DFT results

Ge(100)-(2×1) with mixed OH/H termination (one OH and one H on every dimer, all OH on a common side of the row) in which 2.3 OH/nm² have been swapped for Cl, reaction OH(surface) + HCl(g) → Cl(surface) + H2O(g), 1.28 nm^2 surface supercell
functional: rev-vdW-DF2//r2SCAN+rVV10
remark: r2SCAN+rVV10 missed its lab check on metals
mean reaction energy (from zero up to this coverage): -0.60 eV
mean reaction energy (from 1.6 per nm² up to this coverage): -0.55 eV

initially bare 4H-SiC(112̄0) slab + 18.6 F nm⁻², reaction F(g) → F(surface), 1.07 nm^2 surface supercell
functional: r2SCAN+rVV10
remark: this method missed its lab check on metals; a rebuilt layer, which a real surface needn't reach
mean reaction energy (from zero up to this coverage): -5.11 eV

initially bare Si(100), with buckled dimers (p(2×2)), after adsorbing 13.5 S per nm², reaction H2S(g) → S(surface) + H2(g), 1.18 nm² cell
functional: HSE06//r2SCAN+rVV10
remark: r2SCAN+rVV10 missed its lab check on metals; a rebuilt layer, which a real surface needn't reach
mean reaction energy (from zero up to this coverage): -1.14 eV